r2SCAN on HSE06 geometries gives the Se_{As}-V_{Ga} complex in zinc-blende GaAs (F-43m) (charge -1, spin 1/2, about Cs symmetry, nucleus: As with 4 Ga at 2.45 to 2.47 Å, 4.16 Å from the atom with the most spin, mean of 2 alike) (remark: probably depends on the cell's size; the isotropic part lacks core polarization; in a test radical the isotropic part was over 25% off the all-electron value) a ⁷⁵As isotropic hyperfine coupling constant a_iso of 9.96 MHz and an axial component T of the As-75 hyperfine tensor (A∥ = a_iso + 2T) of 9.10 MHz.